Computed values

We ran r2SCAN+rVV10//rev-vdW-DF2 on the dissociation of adsorbed CH3C(CH2)C(CH2)(CH3)O into adsorbed CH3C(CH)C(CH2)(CH3)O and H on Ru(0001) (remark: not checked against measurements) and found that its reaction energy (each species adsorbed separately) is -0.45 eV.
When the reaction CCHCHCHCHCC* + O* → CCCHCHCHCC* + OH* on the Mo(110) surface is calculated with optB88-vdW//rev-vdW-DF2 (remark: not checked against measurements), the reaction energy (each species adsorbed separately) is 0.96 eV.
We ran RPBE//r2SCAN+rVV10 on the etch step (*O)3Zr(OH) + HF(g) → (*O)3ZrF + H2O(g) (HF replacing OH; Zr in place of the reacting Si atom) on α-cristobalite SiO2(101) with 4.9 single silanols per nm² (1.63 nm² cell) (remark: not checked against measurements) and found that its reaction energy (from the separated reactants to the separated products) is -0.69 eV, its reaction energy (from the separated reactants to the adsorbed products, before desorption) is -1.05 eV and its desorption energy of the gaseous product is 0.36 eV.
We ran rev-vdW-DF2 on the reaction Rh(acac)(cod)* + O* → Rh(cod)* + CH3C(O)2CHC(CH3)O* on Rh(111) (acac: acetylacetonate, cod: 1,5-cyclooctadiene) (remark: this method puts whole depositions too far uphill) and found that its reaction energy (each species adsorbed separately) is 0.91 eV.
When the reaction cyclo[C(CH2CH3)(Si)CHCHCHCH]* → (EtCp)* + Si* on Si-terminated CoSi2(111) is calculated with rev-vdW-DF2 (remark: not checked against measurements), the reaction energy (each species adsorbed separately) is 0.03 eV.